DFT results

InGaZnO4 quenched into the amorphous state at 270 K ps⁻¹, Zn atom (neighbours O at 1.95, 2.01, 2.04 and 2.47 Å; H at 1.70 Å; nearest metal Zn at 3.01 Å; 1.7 Å from the defect) at an O vacancy holding one H (charge +1; as H on metal; the missing O was bonded to 2 In and 2 Zn; nearest metals Zn at 1.7 Å, Zn at 2.0 Å, In at 2.1 Å, In at 3.0 Å and In at 3.5 Å)
functional: r2SCAN meta-GGA
remark: such values missed their lab check; a learned potential made the glass
quadrupole coupling C_Q of ⁶⁷Zn: 11.2 MHz
field-gradient asymmetry η: 0.71